DFT results

Task: estimate the WC result for lithium tantalate (space group Cmcm) (remark: doubtful: it includes the strain energy of another functional's geometry).
Answer: enthalpy of formation -2.65 eV per atom
Measurements on LiTaO3 (hexagonal, R3c) find a formation enthalpy of -1419.2 kJ/mol (298 K).

Q: What does DFT-PBE give for ScLaO₃ (space group R3c)?
A: The enthalpy of formation is -3.52 eV per atom.

Q: What does DFT-r2SCAN give for FeGa₂ (space group P4/mmm)?
A: The density of states N(E) averaged over approximately EF ± 0.2 eV is 0.288 states/eV per atom, the mean Fermi speed is 6.545 10⁵ m/s, the spin polarisation near the Fermi level is 1.59 % and the largest local magnetic moment (spin contribution) is 2.532 μ_B.

Task: estimate the PET-OMat-S (machine-learned potential) result for ordered Sn₀.₅Ge₀.₂₅Si₀.₂₅ (space group P4̄m2) ((001) plane strained biaxially by -0.5%).
Answer: wavenumber of the lowest-lying optical phonon at the Brillouin zone centre (negative if imaginary) 54.74 cm⁻¹

Q: What does DFT-PBEsol give for Ti₇CrN₈ (space group P3̄m1)?
A: The ρ_calc is 5.490 g/cc, the average distance from each atom to its closest neighbor is 2.106 angstrom, the lattice constant a is 5.810 angstrom, the unit cell dimension c is 5.163 angstrom and the avg. NN distance at the Ti site (6 neighbors) is 2.120 angstrom.

Task: estimate the PBE+D3 result for Ga₂InAlSb₄ (space group P3m1).
Answer: wavenumber of the lowest-lying optical phonon at the Brillouin zone centre (negative if imaginary) 29.02 cm⁻¹

Task: estimate the DFT-PBE result for ordered Ga₀.₅Al₀.₅N (space group P3m1) ((0001) plane strained biaxially by -1%).
Answer: mean atomic volume 11.0 Å³/atom

Task: estimate the DFT-PBEsol result for HfSnO4 (space group Cmmm).
Answer: directional harmonic mean hole mass ⟨1/mh*⟩⁻¹ 1.681 m₀

Task: estimate the HSE06@PBE result for PbGePBr (space group Pmn2₁) (+2% (010) biaxial strain, out-of-plane dimension fixed).
Answer: calculated minimum vertical band gap 1.429 eV

Task: estimate the MACE-MPA-0 (machine-learned potential) result for TiCo₆Ge₆ (space group P6/mmm) ((112̄0) plane strained biaxially by -1%).
Answer: mean atomic volume 13.0 Å³/atom

Task: estimate the PET-OMat-S (machine-learned potential) result for LiCaAlSb₂ (space group Pmmm).
Answer: enthalpy of formation -0.11 eV per atom

Q: What does DFT-PBE give for InGa2N2Sb (space group P3m1)?
A: The density of states N(E) averaged over approximately EF ± 0.2 eV is 0.239 states/eV per atom.

Task: estimate the DFT-PBEsol result for silver sulphide (space group Cmcm) ((001) plane strained biaxially by -2.4%).
Answer: calculated minimum vertical band gap 1.080 eV
When unstrained Ag2S (α, acanthite, P21/c) is measured, the band gap is 0.9 eV (300 K, direct).

Task: estimate the DFT-PBEsol result for fcc iridium (space group Fm3̄m).
Answer: density of states N(E) averaged over approximately EF ± 0.2 eV 0.905 states/eV per atom, mean Fermi speed 7.937 10⁵ m/s and melting point 2560 K
In experiments on Ir (Fm-3m), the melting point is 2450 °C, or 2723 K (rounded to nearest 10 C).

Task: estimate the BLYP result for magnesium tin nitride (space group R3m).
Answer: elastic constant C44 41.00 GPa, isotropic Poisson ratio (VRH) 0.271, longitudinal acoustic velocity (polycrystalline average) 5.972 km/s, vt (polycrystal) 3.349 km/s and Debye temperature from elastic constants 446.1 K

Task: estimate the DFT (LDA) result for HfZrNi₂Si₄ (space group Pm) ((001) plane strained biaxially by +3%).
Answer: maximum distance from Ni to its first-shell neighbors 2.836 angstrom and ε⊥ (normal to the (001) plane) -3.354 %

Task: estimate the DFT-PBE result for Al₃Te₄ (space group Fd3̄m).
Answer: mean atomic volume 28.6 Å³/atom

Task: estimate the DFT-PBEsol result for ScGa₂N₃ (space group Imm2) (remark: without LO-TO splitting).
Answer: highest Γ-point phonon frequency 635 cm⁻¹

Q: What does DFT-PBEsol give for TiP-type zirconium monoarsenide?
A: The enthalpy of formation is -1.22 eV per atom.

Task: estimate the PBEsol0 result for aluminium phosphide (space group P6₃mc) (same cell size and shape as AlAs).
Answer: calculated minimum vertical band gap 3.464 eV
As measured, unstrained AlP (phase not stated) has a smallest direct gap of 3.62 eV (77 K).

Q: What does PET-OMat-S (machine-learned potential) give for KMgAs (space group P4/nmm)?
A: The shear modulus (VRH average) is 17.70 GPa, the isotropic Young's modulus in the Voigt–Reuss–Hill (VRH) scheme is 43.29 GPa, the elastic constant C11 is 62.67 GPa, the elastic constant C12 is 8.54 GPa, the elastic constant C13 is 14.51 GPa and the elastic constant C33 is 37.82 GPa.

Task: estimate the DFT-PBEsol result for platinum silicide (space group P2₁3).
Answer: ρ_calc 12.60 g/cc, average distance from each atom to its closest neighbor 2.445 angstrom, lattice constant a 4.900 angstrom and avg. NN distance at the Pt site (13 neighbors) 2.874 angstrom
Experimentally, PtSi (Pnma) has a density of 12.4 g/cm³ (300 K).

Task: estimate the DFT-PBEsol result for TiNiSi4 (space group Amm2).
Answer: lattice constant a 3.591 angstrom, lattice constant b 3.519 angstrom, unit cell dimension c 12.41 angstrom, ρ_calc 4.635 g/cc and average distance from each atom to its closest neighbor 2.452 angstrom

Task: estimate the DFT-PBEsol result for W₂CoPt (space group Pmm2) (pressurized to 2 GPa).
Answer: mean atomic volume 13.9 Å³/atom

Task: estimate the DFT (LDA) result for MgPbSSe (space group R3m).
Answer: Debye temperature from elastic constants 278.6 K

Task: estimate the DFT-r2SCAN result for HgNBr (space group P2₁/c) (pressurized to 4 GPa).
Answer: mean atomic volume 24.1 Å³/atom

Task: estimate the DFT (LDA) result for CuPt-ordered In₀.₅Ga₀.₅Sb (space group R3m).
Answer: mean atomic volume 30.8 Å³/atom

Task: estimate the MACE-MPA-0 (machine-learned potential) result for FeTeSe (space group Pmn2₁).
Answer: bulk modulus B 80 GPa

Q: What does DFT (LDA) give for SnCdO2 (space group P4mm) (at 3 GPa)?
A: The calculated electronic band gap is 0.00 eV.

Task: estimate the DFT-PBEsol result for KPCO (space group R3m).
Answer: mean atomic volume 26.5 Å³/atom

Task: estimate the rSCAN result for LiCaHSiO₄ (space group P2₁) (remark: doubtful: it includes the strain energy of another functional's geometry).
Answer: enthalpy of formation -2.71 eV per atom

Q: What does MACE-MPA-0 (machine-learned potential) give for HfTa₂TiSi₄ (space group R3m)?
A: The wavenumber of the lowest-lying optical phonon at the Brillouin zone centre (negative if imaginary) is 80.27 cm⁻¹.